{"formula": "TaMo3Se7Te", "sg": "P3m1", "case": "P substituting for Te, 1 in 4", "xc": "DFT (LDA)", "remark": "doubtful: the cells may differ in a second way, such as a distortion that only some of them made, so their differences needn't come from the stated change", "density of states within about 0.4 eV of the Fermi energy [states/eV per atom]": 0.329}